Calculated properties

Mg_Ru in a-Ru₄₆W₂₈N₂₆, average over sites | r²SCAN (remark: a learned potential made the glass) | q_Bader(Mg): 1.61 e | Bader region volume of the Mg atom: 4.8 Å3 | Mg magmom: 0 Bohr magnetons | nearest-neighbor distance of Mg: 2.04 Å
gas-phase silylation NbH3Cp2 + SiH4 → NbH2(SiH3)Cp2 + H2 | r2SCAN-D4//ωB97X-D3(BJ) (remark: not checked against measurements) | ΔH of reaction at 298 K: -31.5 kJ mol⁻¹
gaseous NbI3, name: niobium triiodide | binary-encounter-Bethe (BEB) theory on G0W0 levels//ωB97X-D3(BJ) (remark: not checked against measurements) | electron-impact total ionization cross section (TICS) at 50 eV: 22.0 Å² | electron-impact total ionization cross section (TICS) at 70 eV: 21.6 Å² | electron-impact total ionization cross section (TICS) at 100 eV: 19.7 Å² | electron-impact total ionization cross section (TICS) at 200 eV: 14.4 Å² | electron-impact total ionization cross section (TICS) at 500 eV: 7.93 Å² | electron-impact total ionization cross section (TICS) at 1000 eV: 4.68 Å²
InGaZnO₄ in a low-density amorphous state at 5.24 g/cm³, In atom (bonded to 5 O; 2.56 Å from the defect) at an O vacancy with one H 3.9 Å away (charge -1; as H on metal; the missing O was bonded to 2 In and 1 Ga; the metals nearest to the vacant site are In at 1.6 Å, In at 2.0 Å, In at 2.9 Å, In at 3.5 Å and Ga at 3.5 Å) | LAK on r2SCAN geometries (remark: such values missed their lab check, which had only other elements; a learned potential made the glass; metals trap two of the electrons, and in HSE06 such forms are almost never as stable as charge +1) | ¹¹⁵In quadrupolar coupling constant C_Q: 335 MHz
gas-phase reaction of the precursor Ir(hfac)(CO)₂ with the co-reactant H₂O, giving IrH(hfac)(OH)(CO)₂ by oxidative addition, hfac: hexafluoroacetylacetonate | transition-state theory with Eckart tunneling on PBE0-D3(BJ)//ωB97X-D3(BJ) (remark: the same calculation in ωB97M-V missed its lab check on rates; may be far slower at low pressure) | log₁₀ of the rate coefficient in cm³ molecule⁻¹ s⁻¹ at 100 °C in the high-pressure limit: -34.8 | log₁₀ of the rate coefficient in cm³ molecule⁻¹ s⁻¹ at 200 °C in the high-pressure limit: -30.3 | log₁₀ of the rate coefficient in cm³ molecule⁻¹ s⁻¹ at 300 °C in the high-pressure limit: -27.4 | log₁₀ of the rate coefficient in cm³ molecule⁻¹ s⁻¹ at 400 °C in the high-pressure limit: -25.2
pristine (110) facet of Cu, ordered monolayer of the carboxylic acid C19H38O2 (R-COOH → RCOO* + ½ H2, R = octadecyl), molecules packed at 5.58 per nm², 1 to a cell | rev-vdW-DF2 (remark: this kind of calculation missed its lab check; such tilts were far too large) | cant angle of the chains from the surface normal: 19 degrees
CH₃ adsorbed on Si-terminated CoSi₂(111) precovered with 3.4 acac per nm², 1.49 nm² cell, acac: acetylacetonate | rev-vdW-DF2 (remark: this method missed its lab check on clean surfaces; the surface itself rearranges; the layer rearranges into a higher form than its reference, and a lower one may exist; the layer has a lower arrangement that the search missed) | Ead (negative = bound): -2.47 eV
niobium metal (Nb) [Im-3m, cubic], interstitial Ag atom (Agᵢ) | r²SCAN | Ag Bader charge: -1.20 e | μ(Ag): 0 Bohr magnetons | V_rel: 26.5 Å3 | nearest Ag–Nb separation: 2.42 Å
monoclinic hafnium dioxide, vacancy-S pair (V_O–S_O), charge +1, spin 1/2, on the O site with 3 Hf at a mean 2.08 Å and the O site with 3 Hf at a mean 2.08 Å, about C1 symmetry, nucleus: Hf with 6 O at 2.04 to 2.22 Å, with the most spin | PBEsol on HSE06 geometries | site spin magnetisation (Voronoi-cell integration): 0.212 electrons
amorphous Ga-Zn mixed oxide with a molar Ga-to-Zn ratio of 1:5, Ga atom (bonded to 5 O; 3.37 Å from the defect) at interstitial H (charge -1; as H on metal; nearest metals Zn at 1.6 Å, Ga at 1.7 Å, Ga at 3.1 Å, Zn at 3.2 Å and Zn at 3.4 Å) | LAK on r2SCAN geometries (remark: such values missed their lab check; a learned potential made the glass; usually not the lowest form at this charge) | ⁷¹Ga quadrupole coupling constant (C_Q): -14.2 MHz
the reaction CH3OH* → CH2OH* + H* on Ru(0001) precovered with 0.6 cymene per nm², 1.59 nm² cell, cymene: p-cymene | RPBE//rev-vdW-DF2 (remark: not checked against measurements) | ΔE_rxn (species adsorbed separately): 0.09 eV
Au at the Σ19 (116) symmetric tilt grain boundary about [1-10] in bcc Mo, 0.61 nm² per solute atom | RPBE (remark: only its sign in r2SCAN was checked against measurements) | solute-induced change in the work of separation per solute atom in the Rice-Wang model, solute staying where cleavage leaves it (negative = embrittling): -0.71 eV
iridium monosilicide (IrSi) [Pnma, orthorhombic], MnP structure with b < a < c, under uniaxial tensile stress in the [010] direction | RPBE (remark: past the first instability in r2SCAN) | true tensile stress at 17.5% strain: 13.2 GPa | true tensile stress at 20% strain: 16.4 GPa | true tensile stress at 22.5% strain: 19.0 GPa | true tensile stress at 25% strain: 20.2 GPa | true tensile stress at 25.8% strain: 20.3 GPa | true tensile stress at 27.5% strain: 20.0 GPa
magnesia (MgO) [Fm-3m, cubic], Au replacing Mg (Au_Mg), total magnetic moment 1 μB for q = 0 and 0 μB for q = -1 | HSE (remark: such barriers missed their lab check, and real ones can be far lower) | classical barrier to electron trapping by the defect in charge state 0, from configuration-coordinate curves: 0.47 eV | electron capture barrier from Marcus theory (initial charge state 0): 0.56 eV | Marcus barrier for hole capture in charge state -1: 0.76 eV
amorphous Ga-Zn mixed oxide with a molar Ga-to-Zn ratio of 2:1, H on metal at an O vacancy holding one H (charge +1) | r²SCAN (remark: such values missed their lab check, which had only other elements; a learned potential made the glass; some sites include a lasting rearrangement of the glass) | mean magnitude of the ²H quadrupolar coupling constant C_Q over 25 sites: 0.072 MHz | minimum magnitude of the ²H quadrupolar coupling constant C_Q over 25 sites: 0.053 MHz | maximum magnitude of the ²H quadrupolar coupling constant C_Q over 25 sites: 0.095 MHz | 1σ variation over 25 sites in the unsigned ²H NMR quadrupolar coupling C_Q: 0.009 MHz | magnitude of the ²H quadrupole coupling constant C_Q (e²qQ/h), mean of 6 sites bonded to 1 Ga: 0.071 MHz | magnitude of the ²H quadrupole coupling constant C_Q (e²qQ/h), mean of 8 sites bonded to 2 Ga: 0.070 MHz
WF₆ on the (101) surface of α-cristobalite SiO₂ carrying 4.9 Si–H groups per nm², undissociated, 0.61 molecules/nm² | rev-vdW-DF2//r2SCAN+rVV10 (remark: not checked against measurements) | energy of adsorption, negative when adsorption is favorable: -0.20 eV
amorphous In-Ga mixed oxide with a molar In-to-Ga ratio of 2:1, O atom (bonded to 3 In and 1 Ga; 2.89 Å from the defect) at an O vacancy (charge 0; the missing O was bonded to 2 In and 1 Ga; nearest metals Ga at 1.6 Å, In at 1.9 Å, In at 2.6 Å, Ga at 3.1 Å and In at 3.6 Å) | LAK on r2SCAN geometries (remark: such values missed their lab check; a learned potential made the glass) | ¹⁷O quadrupole coupling constant (C_Q): -2.87 MHz
amorphous In-Zn mixed oxide with a molar In-to-Zn ratio of 1:5, Zn atom (bonded to 4 O at 1.90 to 2.04 Å), non-defective cell, melt-quench realization 6 | r²SCAN (remark: such values missed their lab check; a learned potential made the glass) | electric quadrupole interaction constant C_Q(⁶⁷Zn): 19.5 MHz | electric field gradient asymmetry parameter: 0.70
bare TiSi₂ (001) substrate (C54 phase), surface Ti atom (bonded to 7 Si, and to O of the adsorbate; level with the adsorbate-free surface's top heavy atom; one of 2 alike) beside intact adsorbed Mo(CO)6, at a coverage of 0.64/nm² | r2SCAN ΔSCF on r2SCAN+rVV10 geometries (remark: its lab check passed, but had no case like this; the thin slab distorts; the surface is metastable, as it has a lower form; its calibration, in a metal, may not carry over; at best metastable, as a reacted form is lower) | EB(Ti 2p3/2) (EF = 0, calibrated to one experimental line): 454.02 eV
Se-site substitutional NO in a single layer of InSe in vacuum | r2SCAN+rVV10 (remark: not checked against measurements) | formation energy when neutral (from N2 gas, O2 gas and solid Se): 1.00 eV
zinc-blende aluminum arsenide [F-43m, cubic], H-Be pair (Hᵢ–Be_Al), energetically preferred configuration in each charge state | DD-r2SCAN (remark: not checked against measurements) | relaxation volume in charge state 0: -0.6 Å3 | rate of change of formation energy with (001) in-plane biaxial tensile strain at charge 0: 3 meV/% | minimum ∂E_form/∂ε over orientations, uniaxial tension along [110] with lateral relaxation, charge state 0: -12 meV/% | rate of change of the formation energy with uniaxial-stress tensile strain along [110], q = 0, highest value over orientations: 15 meV/%
zinc-blende indium(III) phosphide, interstitial P (Pᵢ), total magnetic moment 1 μB for q = 0 and 0 μB for q = -1 | HISS | mass-weighted displacement ΔQ between charge states 0 and -1: 8.17 amu^½ Å | maximum atomic displacement between charge states 0 and -1: 0.44 Å
single-layer NbOI₂ sheet with the NbOI₂-type lattice, subjected to +4% biaxial strain, after structural optimization of a polar input geometry | r2SCAN+rVV10 (remark: this method missed its lab check) | metal-site polar displacement along the M–O chains: 0.242 Å
freestanding ZrO₂ membrane with (010) faces and 6 cation layers, derived from the polar oIII polymorph (Pca2_1), polar along c, each face carrying 4 H₂O per 27 Å² surface cell | r2SCAN+rVV10 (remark: not checked against measurements; the bare film is only metastable; some molecules are loosely bound and turn easily; sensitive to the arrangement of H) | ionization energy shift with respect to the bare film (referenced to the bulk band edge, average of both faces): 0.18 eV
Ge(100)-(2×1), with one H on each dimer atom, after replacing 1.6 H per nm² by F, reaction H(surface) + 1/2 F2(g) → F(surface) + 1/2 H2(g), 1.28 nm² cell | rev-vdW-DF2//r2SCAN+rVV10 (remark: r2SCAN+rVV10 missed its lab check on metals) | mean differential reaction energy over the range from zero to this coverage: -3.10 eV
amorphous In-Ga-Zn-O (In:Ga:Zn = 1:2:1), Zn atom (bonded to 3 O; to 4 O without the defect; 2.60 Å from the defect) at interstitial H (charge -1; as H on metal; nearest metals Ga at 1.6 Å, Zn at 2.2 Å, Zn at 2.6 Å, Ga at 3.1 Å and Ga at 3.2 Å) | r²SCAN (remark: not checked against measurements; a learned potential made the glass; usually not the lowest form at this charge; includes a lasting rearrangement of the glass; without the cell's charged background, about 0.2 eV higher per unit of positive charge; with the core hole its sign may differ) | Zn 1s BE shift (initial state only) vs. mean Zn BE of the defect-free film: 0.33 eV | ΔEB(Zn 1s, initial state) with respect to the same site in the defect-free cell: 0.23 eV
β-Si3N4(0001) with 6.0 NH2 and 6.0 NH per nm², etch step (*N)2(*NH)SiF + HF(g) → (*N)2SiF2···*NH2 (HF adding across the Si-N back bond (to *NH), with a neighbouring group of the surface as the proton's relay), 1.50 nm² cell | rev-vdW-DF2//r2SCAN+rVV10 (remark: not checked against measurements; other bonds change too) | energy of the product relative to the separated reactants: 0.16 eV
amorphous In-Ga-Zn-O (In:Ga:Zn = 1:3:2), nearest metal to an H on metal at interstitial H (charge -1) | r2SCAN ΔSCF (remark: not checked against measurements; a learned potential made the glass; some sites aren't minima in HSE06; some sites include a lasting rearrangement of the glass; most sites probably have a lower form) | Zn 2p ΔBE spread (1σ over the 14 selected sites that are Zn): 0.22 eV
4H-SiC [P63mc], Mg on Si's site next to interstitial C, 4H polytype, charge -1, spin 1/2, on the quasi-cubic site of Si, about Cs symmetry, nucleus: Si with 5 C at 1.85 to 1.95 Å, 1.95 Å from the atom with the most spin | DD-PBE0 on HSE06 geometries | site spin magnetisation (Voronoi-cell integration): 0.053 electrons
macedonite (lead titanium oxide), Ba replacing Ti (Ba_Ti) | r²SCAN | dNN(Ba–O) at q = 0: 2.47 Å | off-center distance of the Ba dopant, charge state 0: 0.78 Å | dNN(Ba–O) at q = -2: 2.37 Å | off-center distance of the Ba dopant, charge state -2: 0.31 Å
gallium antimonide (GaSb) [F-43m, cubic], substitutional P on the Sb site at the Sb-core 30° Shockley partial, Burgers vector 1/6⟨112⟩, line along ⟨110⟩, glide plane (111), core structure: glide set, with its core atoms paired along the line, one defect per 17.3 Å of line | dielectric-dependent r2SCAN hybrid on r2SCAN geometries (remark: the same calculation in r2SCAN missed its lab check in Si; an electronic state is unsure) | dislocation binding energy of the defect with charge 0, positive if attractive: 0.28 eV
amorphous Ga-Zn mixed oxide with a molar Ga-to-Zn ratio of 1:1, Ga atom (bonded to 4 O; 3.46 Å from the defect) at an O vacancy (charge 0; the missing O was bonded to 2 Ga and 1 Zn; nearest metals Ga at 1.5 Å, Ga at 1.7 Å, Ga at 3.5 Å, Ga at 3.6 Å and Zn at 3.6 Å) | r²SCAN (remark: not checked against measurements; a learned potential made the glass; includes a lasting rearrangement of the glass; with the core hole its sign may differ) | Ga 1s BE shift (initial state only) vs. mean Ga BE of the defect-free film: 0.40 eV | ΔEB(Ga 1s, initial state) with respect to the same site in the defect-free cell: 0.04 eV